## orthorhombic CoPd [#51]
LDA results
total magnetic moment per atom: 1.08 μ_B/atom
lab value: CoPd (Fm-3m): saturation moment per atom 1.16 μB (extrapolated to 0 K and infinite field, magnetic induction)

## orthorhombic PbFe2HfO6 [#31]
PBEsol results
remark: not the ground state
total magnetic moment per atom: 0.68 μ_B/atom

## monoclinic CoNiCu4(010) surface [#8], 4.9 Å slab
PBEsol results
total magnetic moment per atom: 0.35 μ_B/atom

## Ta2Fe3Ga [P63/mmc]
r2SCAN+rVV10 results
total magnetic moment per atom: 0.87 μ_B/atom

## monoclinic GdBiO4(001) surface [#14], 11.6 Å slab
BEEF-vdW results
total magnetic moment per atom: 1.17 μ_B/atom

## U2SbN2 [I4/mmm], (101) surface, 7.3 Å film
HSE06 results
total magnetic moment per atom: 0.60 μ_B/atom

## tetragonal MnGaGe [#139]
LDA results
total magnetic moment per atom: 0.78 μ_B/atom
lab value: MnGaGe (Cu2Sb type, P4/nmm): saturation moment per atom 0.553 μB

## Sr2CuP2O8 [C2/m]
r2SCAN+D3(BJ)-ATM results
remark: not the ground state
total magnetic moment per atom: 0.08 μ_B/atom

## monoclinic Ba4GaFeSe2 [#6]
PBEsol results
total magnetic moment per atom: 0.23 μ_B/atom

## monoclinic MnFeAu4Pd3 [#8]
r2SCAN+rVV10 results
total magnetic moment per atom: 0.91 μ_B/atom

## orthorhombic V4Ru8GaSi3 [#47]
r²SCAN results
total magnetic moment per atom: 0.17 μ_B/atom

## La6AlCrO2 [Fm-3m]
LAK results
total magnetic moment per atom: 0.40 μ_B/atom